{"compound": "pristine RuAl (110) facet", "system": "Ru atom (in C12H13Ru; bonded to 7 C, and to 2 Al and Ru of the surface) of reacted (benzene)(1,3-cyclohexadiene)ruthenium (split into C12H13Ru (on Al and Ru) and H (on Ru)), coverage 1.00 per nm²", "method": "PBEsol ΔSCF on r2SCAN+rVV10 geometries", "remark": "its lab check passed, but had no case like this; other products may be lower; less sure for a transition metal in a compound", "Ru 3d5/2 binding energy shift relative to the substrate peak [eV]": 1.10}